First-principles data

crystal  system  theory  remark  bond distance R(O–Zn) [Å]  O–In bond length to the adsorbate [Å]  d(H···A) of the H-bond accepted from O [Å]
hydroxyl-terminated wurtzite ZnO(0001) with bridging OH at a surface density of 5.6 nm⁻²  surface O atom (bonded to Zn, and to In of the adsorbate; accepting an H bond from O; 0.6 Å above the adsorbate-free surface's top heavy atom) beside the adsorbed product of the step O-In(NMe2)2* + H2O → O-In(NMe2)(OH)* + HNMe2 (earlier: In(NMe2)3 monomer binds at O-H and loses NMe2 as HNMe2), coverage 0.92 per nm²  r²SCAN+rVV10  the slab has an unscreened polarization field; the product may have lower forms  1.90  1.98  1.86